Computed values

Compound  Symmetry  Theory  Result
Bi3CoZr5  P63/mcm, #193  r2SCAN meta-GGA  field gradient Vzz (Co) 1.34 ×10²¹ V/m²; field gradient's asymmetry (Co) 0.22; quadrupole coupling size (Co) 13.6 MHz; highest NQR line (Co) 2.91 MHz; field gradient Vzz (Bi) -19.9 ×10²¹ V/m²; field gradient's asymmetry (Bi) 0.69
CaN2H6Cl2  Imma, #74  r2SCAN+rVV10  field gradient Vzz (Ca) -3.61 ×10²¹ V/m²; field gradient's asymmetry (Ca) 0.25; quadrupole coupling size (Ca) 3.56 MHz; highest NQR line (Ca) 0.758 MHz; field gradient Vzz (N) -7.06 ×10²¹ V/m²; field gradient's asymmetry (N) 0.00
V2Co21B6  Fm-3m  r2SCAN meta-GGA  field gradient Vzz (V) 0.00 ×10²¹ V/m²; field gradient Vzz (B) 0.38 ×10²¹ V/m²; field gradient's asymmetry (B) 0.00; quadrupole coupling size (B) 0.369 MHz; highest NQR line (B) 0.184 MHz
C19H12Cl2N2O4  P-1  r2SCAN+rVV10  energy above hull 380 meV/atom; cohesive energy 5.19 eV/atom; density 1.60 g/cm³
AuAg2AsSe4  I-4, #82  HSE06 hybrid DFT  computed band gap 0.1 eV
cubic CsSnCl3  Pm-3m  r2SCAN+rVV10  electrons per atom (filled shells, Cs 5p) 6.0; band centre from the valence band top (filled shells, Cs 5p) -9.62 eV; electrons per atom (filled shells, Sn 5s) 1.8; band centre from the valence band top (filled shells, Sn 5s) -6.20 eV; electrons per atom (filled shells, Sn 5p) 1.4; electrons per atom (filled shells, Cl 3p) 5.5
Sn2InSr  P4/mmm, #123  r2SCAN meta-GGA  interband ε2 (3 eV) 11; interband ε2 (5 eV) 3.8
SnTl2RbBr5  Cmcm, #63  r2SCAN+rVV10  mean Bader charge (Rb) 0.85 e; mean Bader charge (Tl) 0.68 e; mean Bader charge (Sn) 1.16 e; mean Bader charge (Br) -0.67 e